Simulation summary

Calculations on the complex formed by a tungsten vacancy and the hydrogen interstitial in 2H-WSe2 in P63/mmc (2H, expt. lattice, -1 charge state) with DFT (r2SCAN) (remark: such values missed their lab check, which had only other elements; the ground state's spin is unsure) yield an initial-state chemical shift of the selenium 3d binding energy for one atom 2.3 Å from the centre of the defect, referenced to the perfect lattice of -1.06 eV, a Se 3d core-electron binding energy shift ΔCEBE referenced to defect-free bulk (initial-state model, mean of 3 atoms at a distance of 2.4 Å from the defect centre) of -1.08 eV, a W 4f core-electron binding energy shift ΔCEBE referenced to defect-free bulk (initial-state model, mean of 2 atoms at a distance of 2.5 Å from the defect centre) of -0.26 eV, a mean Se 3d BE shift vs. defect-free bulk in the initial-state approximation (2 atoms 3.4 Å from the defect centre, lower-valued of 2 groups at this distance) of -1.07 eV, a mean Se 3d BE shift vs. defect-free bulk in the initial-state approximation (2 atoms 3.4 Å from the defect centre, higher-valued of 2 groups at this distance) of -0.24 eV and a W 4f core-electron binding energy shift ΔCEBE referenced to defect-free bulk (initial-state model, mean of 2 atoms at a distance of 3.4 Å from the defect centre) of -0.11 eV.